Relaxed structures from a DFT study of H2 adsorbed on Ru(10-15) precovered with 2.4 acac per nm²

They can include metastable forms and reference structures, such as a clean host or a free molecule. Learned potentials proposed many of the starting structures, and made any amorphous part.

A slab (C20H30O8Ru100), relaxed in rev-vdW-DF2 with the first 50 atoms held:
158
Lattice="14.2115 0 0 -6.4626 11.9131 0 0 0 25" pbc="T T F"
Ru 7.378 0.919 6
Ru 6.086 3.301 6
Ru 4.793 5.684 6
Ru 3.501 8.067 6
Ru 2.208 10.449 6
Ru 0.273 0.148 6.134
Ru -1.02 2.53 6.134
Ru -2.312 4.913 6.134
Ru -3.605 7.296 6.134
Ru -4.897 9.678 6.134
Ru 4.793 1.058 6.803
Ru 3.501 3.441 6.803
Ru 2.208 5.824 6.803
Ru 0.916 8.206 6.803
Ru -0.377 10.589 6.803
Ru 11.899 0.287 6.937
Ru 10.607 2.67 6.937
Ru 9.314 5.053 6.937
Ru 8.022 7.435 6.937
Ru 6.729 9.818 6.937
Ru 2.208 1.198 7.607
Ru 0.916 3.581 7.607
Ru -0.377 5.963 7.607
Ru -1.669 8.346 7.607
Ru -2.962 10.729 7.607
Ru 9.314 0.427 7.741
Ru 8.022 2.81 7.741
Ru 6.729 5.192 7.741
Ru 5.437 7.575 7.741
Ru 4.144 9.957 7.741
Ru -0.377 1.338 8.411
Ru -1.669 3.72 8.411
Ru -2.962 6.103 8.411
Ru -4.254 8.485 8.411
Ru -5.547 10.868 8.411
Ru 6.729 0.567 8.544
Ru 5.437 2.949 8.544
Ru 4.144 5.332 8.544
Ru 2.852 7.714 8.544
Ru 1.559 10.097 8.544
Ru 11.25 1.477 9.214
Ru 9.957 3.86 9.214
Ru 8.665 6.242 9.214
Ru 7.372 8.625 9.214
Ru 6.08 11.008 9.214
Ru 4.144 0.706 9.348
Ru 2.852 3.089 9.348
Ru 1.559 5.471 9.348
Ru 0.267 7.854 9.348
Ru -1.026 10.237 9.348
Ru 8.666 1.623 10.019
Ru 7.381 4.004 10.002
Ru 6.088 6.379 10.031
Ru 4.794 8.77 10.025
Ru 3.511 11.153 10.017
Ru 1.57 0.855 10.12
Ru 0.276 3.227 10.116
Ru -1.015 5.618 10.125
Ru -2.312 8 10.127
Ru -3.607 10.37 10.117
Ru 6.079 1.747 10.782
Ru 4.791 4.146 10.782
Ru 3.495 6.529 10.785
Ru 2.2 8.906 10.776
Ru 0.921 11.288 10.761
Ru 13.178 0.982 10.939
Ru 11.892 3.364 10.943
Ru 8.023 10.498 10.943
Ru 10.59 5.759 10.97
Ru 9.289 8.113 10.979
Ru 3.496 1.899 11.641
Ru 2.178 4.254 11.624
Ru -0.405 9.039 11.644
Ru -1.717 11.414 11.604
Ru 10.579 1.106 11.724
Ru 9.303 3.495 11.713
Ru 8.03 5.877 11.698
Ru 0.903 6.665 11.655
Ru 6.711 8.268 11.695
Ru 5.415 10.646 11.73
Ru 0.855 2.006 12.337
Ru -0.365 4.387 12.313
Ru -1.684 6.837 12.324
Ru -3.013 9.169 12.331
Ru -4.264 11.565 12.308
Ru 2.821 10.795 12.446
Ru 7.971 1.222 12.459
Ru 6.688 3.619 12.52
Ru 5.355 6.023 12.512
Ru 4.058 8.435 12.475
Ru 12.585 2.21 13.125
Ru 7.445 11.725 13.09
Ru 11.39 4.57 13.15
Ru 10.047 6.918 13.225
Ru 8.69 9.408 13.181
Ru 5.456 1.36 13.286
Ru 4.094 3.771 13.253
Ru 2.803 6.186 13.291
Ru 1.542 8.598 13.289
Ru 0.273 10.928 13.257
H 7.503 4.224 13.958
H 6.829 3.737 14.272
O 5.661 6.434 14.545
O 8.344 7.877 14.585
H 5.29 9.03 14.736
O 8.135 10.685 14.814
H 9.302 2.565 14.928
O 11.966 2.219 15.017
C 4.605 7 15.048
C 11.277 3.388 15.086
H -1.651 7.913 15.085
O 4.227 4.007 15.221
O 10.503 6.399 15.19
O 1.509 9.14 15.225
H 3.117 11.338 15.245
C 5.455 0.035 15.343
H 3.439 0.826 15.292
O 5.999 1.236 15.288
H 1.612 3.41 15.263
C -2.116 4.567 15.262
C 3.206 4.872 15.284
C -2.48 5.94 15.256
H -0.405 6.645 15.256
C 1.134 10.455 15.264
H -2.946 10.946 15.338
H -1.048 4.369 15.382
C 3.403 6.302 15.392
C -0.282 10.703 15.366
C 4.735 8.436 15.487
H -0.908 9.814 15.484
C 9.862 3.258 15.573
H 9.359 4.231 15.597
C -1.41 6.958 15.57
H 3.76 8.893 15.694
C -2.48 11.874 15.701
H 8.271 0.523 15.79
C 1.917 4.301 15.833
H 1.104 5.038 15.807
C 2.173 11.402 15.812
H 7.718 5.835 15.868
H 2.646 6.881 15.929
C 8.106 7.937 15.851
C 7.845 10.422 16.056
H 12.943 0.113 16.423
H 5.344 8.453 16.407
H 9.88 2.836 16.595
C 7.954 6.633 16.579
C 7.92 9.134 16.578
H -1.4 7.122 16.664
H 0.413 0.483 16.806
H -2.569 11.908 16.802
H 2.089 3.998 16.882
H 2.384 11.12 16.861
C 7.4 11.601 16.863
H 8.895 6.388 17.094
H 7.153 6.697 17.33
H 7.694 9.023 17.638
H 7.217 11.338 17.911

A slab (C20H30O8Ru100), relaxed in rev-vdW-DF2 with the first 50 atoms held:
158
Lattice="14.2115 0 0 -6.4626 11.9131 0 0 0 25" pbc="T T F"
Ru 7.378 0.919 6
Ru 6.086 3.301 6
Ru 4.793 5.684 6
Ru 3.501 8.067 6
Ru 2.208 10.449 6
Ru 0.273 0.148 6.134
Ru -1.02 2.53 6.134
Ru -2.312 4.913 6.134
Ru -3.605 7.296 6.134
Ru -4.897 9.678 6.134
Ru 4.793 1.058 6.803
Ru 3.501 3.441 6.803
Ru 2.208 5.824 6.803
Ru 0.916 8.206 6.803
Ru -0.377 10.589 6.803
Ru 11.899 0.287 6.937
Ru 10.607 2.67 6.937
Ru 9.314 5.053 6.937
Ru 8.022 7.435 6.937
Ru 6.729 9.818 6.937
Ru 2.208 1.198 7.607
Ru 0.916 3.581 7.607
Ru -0.377 5.963 7.607
Ru -1.669 8.346 7.607
Ru -2.962 10.729 7.607
Ru 9.314 0.427 7.741
Ru 8.022 2.81 7.741
Ru 6.729 5.192 7.741
Ru 5.437 7.575 7.741
Ru 4.144 9.957 7.741
Ru -0.377 1.338 8.411
Ru -1.669 3.72 8.411
Ru -2.962 6.103 8.411
Ru -4.254 8.485 8.411
Ru -5.547 10.868 8.411
Ru 6.729 0.567 8.544
Ru 5.437 2.949 8.544
Ru 4.144 5.332 8.544
Ru 2.852 7.714 8.544
Ru 1.559 10.097 8.544
Ru 11.25 1.477 9.214
Ru 9.957 3.86 9.214
Ru 8.665 6.242 9.214
Ru 7.372 8.625 9.214
Ru 6.08 11.008 9.214
Ru 4.144 0.706 9.348
Ru 2.852 3.089 9.348
Ru 1.559 5.471 9.348
Ru 0.267 7.854 9.348
Ru -1.026 10.237 9.348
Ru 8.675 1.625 10.016
Ru 7.382 4.003 10.02
Ru 6.084 6.38 10.001
Ru 4.793 8.769 10.019
Ru 3.503 11.149 10.021
Ru 1.569 0.85 10.126
Ru 0.278 3.237 10.124
Ru -1.006 5.606 10.113
Ru -2.31 8.013 10.126
Ru -3.595 10.382 10.139
Ru 6.086 1.756 10.754
Ru 4.788 4.142 10.785
Ru 3.505 6.522 10.775
Ru 2.203 8.911 10.784
Ru 0.906 11.283 10.781
Ru 11.894 3.356 10.936
Ru 10.588 5.744 10.938
Ru 9.301 8.122 10.933
Ru 8.01 10.524 10.935
Ru 13.175 0.983 10.955
Ru 3.456 1.888 11.611
Ru 0.898 6.64 11.619
Ru 10.584 1.109 11.72
Ru 9.289 3.494 11.728
Ru 2.201 4.272 11.662
Ru 7.997 5.875 11.735
Ru 6.691 8.244 11.709
Ru -0.386 9.052 11.669
Ru 5.426 10.649 11.701
Ru -1.69 11.416 11.652
Ru 0.886 2.032 12.329
Ru -0.387 4.38 12.322
Ru -4.299 11.587 12.326
Ru 7.992 1.262 12.446
Ru -1.679 6.736 12.361
Ru -3.03 9.141 12.382
Ru 6.682 3.629 12.456
Ru 5.415 6.002 12.457
Ru 4.105 8.393 12.512
Ru 2.781 10.819 12.465
Ru 11.246 4.514 13.085
Ru 9.985 6.961 13.127
Ru 8.622 9.355 13.127
Ru 7.423 11.744 13.122
Ru 12.603 2.207 13.182
Ru 5.443 1.398 13.258
Ru 4.195 3.785 13.291
Ru 2.836 6.162 13.251
Ru 1.552 8.583 13.291
Ru 0.274 10.99 13.295
H -1.03 7.482 13.817
H -1.418 6.717 14.093
O -3.357 8.412 14.475
O 4.485 8.87 14.544
O 13.073 0.882 14.848
O 11.661 3.334 14.783
O 8.876 6.384 14.791
H 6.181 6.568 14.869
C -4.376 9.23 14.91
H 4.238 11.414 14.936
H 8.499 1.808 15.018
H -3.106 10.937 14.95
C 3.449 9.415 15.087
C 6.489 1.009 15.226
O 4.946 3.752 15.24
O 3.049 6.435 15.21
C 8.129 7.337 15.239
O 0.365 11.6 15.221
C 2.028 7.297 15.302
C 8.533 8.702 15.277
C 5.095 1.305 15.414
C 4.388 2.563 15.368
H 0.446 5.826 15.411
C 2.222 8.73 15.373
H 2.417 1.63 15.458
H 2.401 3.422 15.45
H 4.468 0.439 15.638
C 7.594 1.954 15.635
H 7.27 3 15.561
C -3.849 10.456 15.605
C 3.602 10.82 15.61
C 6.784 6.916 15.738
C 2.935 2.532 15.814
H 7.884 9.375 15.837
H -4.649 11.175 15.818
H 2.629 11.307 15.755
C 0.779 6.73 15.942
H 1.473 9.309 15.922
C 11.442 3.088 16.035
H -0.042 7.459 15.973
C 12.742 0.935 16.102
H 9.661 4.25 16.204
H 6.226 7.724 16.225
H 6.881 6.043 16.4
H -3.349 10.169 16.549
H 6.499 10.762 16.473
H 4.107 10.757 16.591
H 7.867 1.734 16.686
C 11.97 1.958 16.675
H 11.121 5.076 16.737
C 10.606 4.1 16.751
H 2.907 2.55 16.919
C 6.774 11.716 16.949
H 1.032 6.44 16.977
H -6.338 11.751 17.011
H 11.75 1.857 17.737
H 10.4 3.811 17.788
H 6.363 11.75 17.965

A slab (C20H30O8Ru100), relaxed in rev-vdW-DF2 with the first 50 atoms held:
158
Lattice="14.2115 0 0 -6.4626 11.9131 0 0 0 25" pbc="T T F"
Ru 7.378 0.919 6
Ru 6.086 3.301 6
Ru 4.793 5.684 6
Ru 3.501 8.067 6
Ru 2.208 10.449 6
Ru 0.273 0.148 6.134
Ru -1.02 2.53 6.134
Ru -2.312 4.913 6.134
Ru -3.605 7.296 6.134
Ru -4.897 9.678 6.134
Ru 4.793 1.058 6.803
Ru 3.501 3.441 6.803
Ru 2.208 5.824 6.803
Ru 0.916 8.206 6.803
Ru -0.377 10.589 6.803
Ru 11.899 0.287 6.937
Ru 10.607 2.67 6.937
Ru 9.314 5.053 6.937
Ru 8.022 7.435 6.937
Ru 6.729 9.818 6.937
Ru 2.208 1.198 7.607
Ru 0.916 3.581 7.607
Ru -0.377 5.963 7.607
Ru -1.669 8.346 7.607
Ru -2.962 10.729 7.607
Ru 9.314 0.427 7.741
Ru 8.022 2.81 7.741
Ru 6.729 5.192 7.741
Ru 5.437 7.575 7.741
Ru 4.144 9.957 7.741
Ru -0.377 1.338 8.411
Ru -1.669 3.72 8.411
Ru -2.962 6.103 8.411
Ru -4.254 8.485 8.411
Ru -5.547 10.868 8.411
Ru 6.729 0.567 8.544
Ru 5.437 2.949 8.544
Ru 4.144 5.332 8.544
Ru 2.852 7.714 8.544
Ru 1.559 10.097 8.544
Ru 11.25 1.477 9.214
Ru 9.957 3.86 9.214
Ru 8.665 6.242 9.214
Ru 7.372 8.625 9.214
Ru 6.08 11.008 9.214
Ru 4.144 0.706 9.348
Ru 2.852 3.089 9.348
Ru 1.559 5.471 9.348
Ru 0.267 7.854 9.348
Ru -1.026 10.237 9.348
Ru 8.668 1.624 10.022
Ru 7.379 4.001 9.983
Ru 6.084 6.383 10.024
Ru 4.797 8.768 10.021
Ru 3.509 11.153 10.017
Ru 1.572 0.85 10.117
Ru 0.281 3.232 10.12
Ru -1.011 5.623 10.129
Ru -2.299 8.001 10.136
Ru -3.603 10.384 10.124
Ru 6.078 1.745 10.78
Ru 4.788 4.147 10.775
Ru 3.495 6.531 10.787
Ru 2.199 8.901 10.784
Ru 0.918 11.289 10.756
Ru 13.184 0.975 10.944
Ru 11.885 3.367 10.94
Ru 9.305 8.133 10.941
Ru 10.591 5.745 10.95
Ru 8.006 10.515 10.955
Ru 2.181 4.255 11.622
Ru -1.717 11.417 11.612
Ru 10.578 1.112 11.719
Ru 3.493 1.892 11.658
Ru 9.309 3.499 11.715
Ru 8.003 5.875 11.7
Ru 0.902 6.668 11.665
Ru 6.715 8.266 11.707
Ru -0.395 9.034 11.65
Ru 5.413 10.639 11.721
Ru 0.897 2.014 12.325
Ru -0.388 4.352 12.316
Ru -3.004 9.214 12.322
Ru -4.285 11.56 12.329
Ru -1.708 6.744 12.375
Ru 2.822 10.796 12.446
Ru 7.978 1.229 12.453
Ru 6.686 3.626 12.499
Ru 5.369 6.02 12.512
Ru 4.081 8.438 12.465
Ru 12.588 2.186 13.09
Ru 11.311 4.58 13.146
Ru 8.714 9.356 13.121
Ru 9.958 6.999 13.154
Ru 7.43 11.735 13.18
Ru 5.474 1.379 13.28
Ru 4.09 3.776 13.256
Ru 2.813 6.202 13.288
Ru 1.567 8.608 13.295
Ru 0.27 10.925 13.259
H 7.525 4.269 13.885
H 6.862 3.77 14.229
O -1.962 6.034 14.443
O 5.739 6.361 14.589
O 12.944 0.951 14.771
O 7.917 10.421 14.845
O 10.218 4.049 14.865
C -2.959 6.89 14.866
H -1.659 8.579 14.861
H 5.63 8.922 14.942
H 3.382 11.327 14.979
C 4.73 6.973 15.114
O 6.307 1.4 15.205
H 1.481 3.581 15.241
O 4.09 4.014 15.222
C 3.136 4.965 15.241
O 1.688 9.23 15.218
C 1.363 10.554 15.216
C 9.962 6.385 15.316
C 5.739 0.219 15.368
C 3.455 6.374 15.377
C -0.025 10.868 15.421
H 8.636 0.626 15.523
H 3.771 1.114 15.513
C 9.611 5.01 15.454
C -2.394 8.114 15.536
H -2.706 11.233 15.519
H 1.002 5.267 15.589
C 4.96 8.374 15.622
C 2.484 11.489 15.603
C 1.783 4.509 15.748
H -0.656 10.014 15.677
H -3.18 8.847 15.762
H 4.017 8.918 15.761
C 4.3 0.213 15.858
H 2.734 7.005 15.905
H 9.381 7.073 15.931
C 12.786 0.736 16.037
C 7.622 10.495 16.106
H 7.603 5.264 16.18
H 11.025 1.92 16.267
H 8.222 3.582 16.275
C 8.488 4.641 16.386
H -1.877 7.826 16.47
H 7.867 8.417 16.509
H 5.463 8.292 16.603
H 12.521 2.744 16.699
H 2.765 11.274 16.653
C 6.868 11.529 16.682
C 11.996 1.775 16.767
H 1.865 4.303 16.832
H 4.305 0.23 16.964
H -4.958 9.424 16.974
C 8.153 9.382 16.956
H 8.794 4.831 17.428
H 11.842 1.515 17.821
H 6.687 11.454 17.753
H 7.78 9.434 17.986

A slab (C20H30O8Ru100), relaxed in rev-vdW-DF2 with the first 50 atoms held:
158
Lattice="14.2115 0 0 -6.4626 11.9131 0 0 0 25" pbc="T T F"
Ru 7.378 0.919 6
Ru 6.086 3.301 6
Ru 4.793 5.684 6
Ru 3.501 8.067 6
Ru 2.208 10.449 6
Ru 0.273 0.148 6.134
Ru -1.02 2.53 6.134
Ru -2.312 4.913 6.134
Ru -3.605 7.296 6.134
Ru -4.897 9.678 6.134
Ru 4.793 1.058 6.803
Ru 3.501 3.441 6.803
Ru 2.208 5.824 6.803
Ru 0.916 8.206 6.803
Ru -0.377 10.589 6.803
Ru 11.899 0.287 6.937
Ru 10.607 2.67 6.937
Ru 9.314 5.053 6.937
Ru 8.022 7.435 6.937
Ru 6.729 9.818 6.937
Ru 2.208 1.198 7.607
Ru 0.916 3.581 7.607
Ru -0.377 5.963 7.607
Ru -1.669 8.346 7.607
Ru -2.962 10.729 7.607
Ru 9.314 0.427 7.741
Ru 8.022 2.81 7.741
Ru 6.729 5.192 7.741
Ru 5.437 7.575 7.741
Ru 4.144 9.957 7.741
Ru -0.377 1.338 8.411
Ru -1.669 3.72 8.411
Ru -2.962 6.103 8.411
Ru -4.254 8.485 8.411
Ru -5.547 10.868 8.411
Ru 6.729 0.567 8.544
Ru 5.437 2.949 8.544
Ru 4.144 5.332 8.544
Ru 2.852 7.714 8.544
Ru 1.559 10.097 8.544
Ru 11.25 1.477 9.214
Ru 9.957 3.86 9.214
Ru 8.665 6.242 9.214
Ru 7.372 8.625 9.214
Ru 6.08 11.008 9.214
Ru 4.144 0.706 9.348
Ru 2.852 3.089 9.348
Ru 1.559 5.471 9.348
Ru 0.267 7.854 9.348
Ru -1.026 10.237 9.348
Ru 8.675 1.623 10.024
Ru 7.375 3.999 10.003
Ru 6.086 6.387 10.025
Ru 4.796 8.766 10.023
Ru 3.507 11.154 10.018
Ru 1.572 0.851 10.117
Ru 0.281 3.234 10.121
Ru -1.015 5.624 10.131
Ru -2.3 7.999 10.138
Ru -3.603 10.382 10.125
Ru 6.079 1.761 10.785
Ru 4.797 4.141 10.769
Ru 3.496 6.526 10.785
Ru 2.199 8.902 10.782
Ru 0.916 11.289 10.753
Ru 13.184 0.974 10.944
Ru 11.888 3.361 10.937
Ru 10.593 5.742 10.943
Ru 9.303 8.136 10.939
Ru 8.006 10.516 10.955
Ru 2.188 4.255 11.623
Ru -1.715 11.42 11.61
Ru 10.581 1.111 11.72
Ru 3.494 1.893 11.665
Ru 9.293 3.494 11.73
Ru 7.988 5.861 11.713
Ru 0.899 6.668 11.666
Ru 6.716 8.268 11.706
Ru -0.397 9.035 11.651
Ru 5.414 10.639 11.72
Ru 0.899 2.017 12.324
Ru -0.387 4.354 12.316
Ru -3.005 9.21 12.325
Ru -4.283 11.562 12.328
Ru -1.717 6.751 12.384
Ru 2.822 10.793 12.447
Ru 7.972 1.249 12.457
Ru 6.688 3.622 12.461
Ru 5.387 6.006 12.521
Ru 4.077 8.436 12.466
Ru 12.59 2.186 13.088
Ru 11.315 4.578 13.131
Ru 9.931 6.978 13.139
Ru 8.715 9.36 13.12
Ru 7.437 11.736 13.183
Ru 5.487 1.405 13.292
Ru 4.127 3.778 13.259
Ru 2.812 6.203 13.287
Ru 1.562 8.612 13.294
Ru 0.272 10.932 13.258
O -2.019 6.023 14.462
O 5.724 6.413 14.579
O 12.948 0.955 14.767
O 10.193 3.997 14.785
O 7.915 10.424 14.849
H 7.495 4.226 14.902
C -3.039 6.844 14.902
H -1.764 8.548 14.942
H 5.586 8.96 14.967
H 3.338 11.348 15.01
C 4.71 6.999 15.119
O 6.248 1.385 15.239
H 1.477 3.59 15.229
O 4.084 4.028 15.22
C 3.128 4.977 15.24
C 9.461 4.954 15.249
O 1.666 9.233 15.218
C 1.327 10.555 15.223
C 9.875 6.317 15.285
C 5.689 0.198 15.373
C 3.442 6.386 15.379
C -0.067 10.851 15.415
H 3.708 1.068 15.48
H -2.748 11.186 15.466
H 8.576 0.633 15.553
H 0.993 5.273 15.59
C -2.507 8.068 15.597
C 4.926 8.396 15.644
H -0.694 9.987 15.644
C 2.434 11.498 15.629
C 1.776 4.515 15.743
C 4.239 0.169 15.828
C 8.121 4.542 15.766
H -3.307 8.789 15.81
H 3.977 8.927 15.791
H 2.717 7.008 15.909
H 9.238 6.99 15.861
C 12.761 0.731 16.028
C 7.596 10.489 16.104
H 10.998 1.918 16.223
H 7.588 5.347 16.285
H 8.218 3.653 16.406
H -2.008 7.781 16.541
H 7.841 8.408 16.489
H 5.432 8.31 16.623
C 11.955 1.763 16.749
H 12.483 2.731 16.707
H 2.708 11.279 16.679
C 6.831 11.519 16.674
H 1.858 4.302 16.825
H 4.22 0.174 16.933
H -5.007 9.417 17.015
C 8.105 9.368 16.958
H 0.767 7.957 17.235
H 6.628 11.434 17.741
H 11.77 1.491 17.794
H 0.57 7.563 17.847
H 7.699 9.405 17.975

A slab (C20H30O8Ru100), relaxed in rev-vdW-DF2 with the first 50 atoms held:
158
Lattice="14.2115 0 0 -6.4626 11.9131 0 0 0 27.5" pbc="T T F"
Ru 7.378 0.919 6
Ru 6.086 3.301 6
Ru 4.793 5.684 6
Ru 3.501 8.067 6
Ru 2.208 10.449 6
Ru 0.273 0.148 6.134
Ru -1.02 2.53 6.134
Ru -2.312 4.913 6.134
Ru -3.605 7.296 6.134
Ru -4.897 9.678 6.134
Ru 4.793 1.058 6.803
Ru 3.501 3.441 6.803
Ru 2.208 5.824 6.803
Ru 0.916 8.206 6.803
Ru -0.377 10.589 6.803
Ru 11.899 0.287 6.937
Ru 10.607 2.67 6.937
Ru 9.314 5.053 6.937
Ru 8.022 7.435 6.937
Ru 6.729 9.818 6.937
Ru 2.208 1.198 7.607
Ru 0.916 3.581 7.607
Ru -0.377 5.963 7.607
Ru -1.669 8.346 7.607
Ru -2.962 10.729 7.607
Ru 9.314 0.427 7.741
Ru 8.022 2.81 7.741
Ru 6.729 5.192 7.741
Ru 5.437 7.575 7.741
Ru 4.144 9.957 7.741
Ru -0.377 1.338 8.41
Ru -1.669 3.72 8.41
Ru -2.962 6.103 8.41
Ru -4.254 8.485 8.41
Ru -5.547 10.868 8.41
Ru 6.729 0.567 8.544
Ru 5.437 2.949 8.544
Ru 4.144 5.332 8.544
Ru 2.852 7.714 8.544
Ru 1.559 10.097 8.544
Ru 11.25 1.477 9.214
Ru 9.957 3.86 9.214
Ru 8.665 6.242 9.214
Ru 7.372 8.625 9.214
Ru 6.08 11.008 9.214
Ru 4.144 0.706 9.348
Ru 2.852 3.089 9.348
Ru 1.559 5.471 9.348
Ru 0.267 7.854 9.348
Ru -1.026 10.237 9.348
Ru 8.667 1.616 10.004
Ru 7.378 4.004 10.026
Ru 6.089 6.383 10.023
Ru 4.798 8.771 10.018
Ru 3.506 11.154 10.025
Ru 1.573 0.85 10.121
Ru 0.278 3.242 10.131
Ru -1.008 5.616 10.139
Ru -2.31 7.999 10.125
Ru -3.598 10.382 10.117
Ru 6.089 1.759 10.768
Ru 4.789 4.143 10.786
Ru 3.491 6.52 10.782
Ru 2.208 8.907 10.755
Ru 0.909 11.293 10.786
Ru 13.181 0.978 10.938
Ru 11.885 3.36 10.945
Ru 10.597 5.753 10.939
Ru 8.014 10.504 10.944
Ru 9.298 8.133 10.955
Ru 3.483 1.871 11.622
Ru -0.423 9.039 11.608
Ru 10.584 1.111 11.732
Ru 9.28 3.478 11.714
Ru 2.191 4.285 11.666
Ru 8.009 5.885 11.706
Ru 0.897 6.653 11.651
Ru 6.705 8.256 11.721
Ru 5.41 10.641 11.72
Ru -1.675 11.423 11.666
Ru 0.908 1.971 12.315
Ru -1.712 6.829 12.324
Ru -2.99 9.179 12.328
Ru -4.271 11.548 12.324
Ru -0.425 4.367 12.385
Ru 4.112 8.41 12.447
Ru 7.976 1.241 12.462
Ru 6.677 3.625 12.523
Ru 5.367 6.055 12.466
Ru 2.801 10.782 12.457
Ru 12.607 2.193 13.132
Ru 11.227 4.599 13.14
Ru 10.009 6.977 13.12
Ru 7.421 11.716 13.088
Ru 8.729 9.355 13.183
Ru 5.422 1.396 13.263
Ru 4.1 3.821 13.289
Ru 2.853 6.228 13.297
Ru 1.563 8.548 13.26
Ru 0.32 10.938 13.292
O -0.725 3.631 14.463
O 6.997 4.036 14.584
O 11.469 1.615 14.78
O 9.202 8.035 14.844
O 7.778 10.482 14.769
H 8.76 1.911 14.933
C -1.741 4.457 14.901
H -0.465 6.161 14.942
H 6.869 6.581 14.986
H 4.631 8.96 15.005
C 5.985 4.622 15.128
H 2.723 1.238 15.204
O 5.334 1.651 15.219
C 4.387 2.611 15.23
O 2.954 6.846 15.216
C 2.618 8.17 15.217
O 1.074 10.911 15.24
C 10.751 2.575 15.257
C 11.169 3.937 15.286
C 4.714 4.015 15.385
C 1.224 8.467 15.419
C 0.517 9.724 15.382
H -1.461 8.806 15.478
H 3.408 10.159 15.548
H -1.458 10.601 15.501
H 2.252 2.924 15.57
C -1.201 5.676 15.6
C 3.727 9.111 15.624
C 3.028 2.158 15.724
C 6.205 6.017 15.659
H 0.6 7.602 15.654
C 9.415 2.171 15.794
H -1.998 6.395 15.83
H 5.257 6.551 15.803
C -0.931 9.698 15.842
H 3.99 4.642 15.913
H 10.54 4.612 15.866
C 7.584 10.25 16.027
C 8.875 8.091 16.098
H 5.816 11.427 16.227
H 9.506 1.253 16.392
H 8.916 2.966 16.361
H -0.691 5.378 16.535
H 9.101 6.005 16.467
H 6.705 5.926 16.64
H 13.76 0.336 16.705
H 4.001 8.891 16.675
C 8.11 9.119 16.67
C 6.775 11.278 16.75
H 3.102 1.94 16.805
C 9.374 6.959 16.944
H -0.946 9.697 16.948
H -3.738 6.998 17.002
H 7.898 9.026 17.734
H 6.596 11.006 17.797
H 8.968 6.992 17.962
H -3.468 9.142 19.339
H -2.907 8.731 19.622
